Crystal	Symmetry	Theory	Remark	Result
hcp Cd	-	r2SCAN meta-GGA	doubtful: two programs disagree under PBEsol; without LO-TO splitting	maximum zone-center phonon frequency (no LO-TO splitting) 85 cm⁻¹
Zn2SnGe2O8	C2/m	rigid-ion Morse (force field)	-	cell volume per atom 11.0 Å^3/atom
Hf2Ti3Pt	R-3m	r2SCAN+SOC	-	cell volume per atom 18.2 Å^3/atom
tetragonal SrGaAlS$_4$	No. 125	WC	-	cell volume per atom 22.8 Å^3/atom